First-principles data

2H-WSe2, Ge at the W position | G0W0@r2SCAN + r2SCAN+rVV10 relaxation energies (remark: a lower state may be missing; not converged with the cell's size; not checked against measurements) | transition level above valence band (0/-1): 0.39 eV